First-principles data

TASK on r²SCAN geometries gives Si3Ge (P-4m2) with N on 2.08% of the Si sites (7.5×10²⁰ cm⁻³) (ordered alloy, periodic array of neutral dopants, site beside 4 Si, at the undoped r2SCAN lattice, site symmetry m, no spin-orbit coupling) (remark: not checked against measurements) an energy of the conduction valley at 0.33 of the way from Γ to Z relative to the band edge (undoped host) of 0.254 eV.